{"compound": "NbRuIrCo", "space_group": "Pmmm", "system": "(001) in-plane biaxial strain of +1.6%", "method": "r²SCAN", "lowest optical phonon frequency at Γ (imaginary shown as negative) [1/cm]": 134.7}